{"formula": "MoNi2Ir", "sg": "Pnma", "xc": "r²SCAN", "DOS at E_F with SOC [per eV per atom]": 0.73}